compound  space group  theory  volume [Å³ per atom]
CaYCu10  Pmmm  DFT (r2SCAN)  14.6
Sr$_{2}$Rh$_{2}$Cu intermetallic  Immm  DFT (r2SCAN)  22.2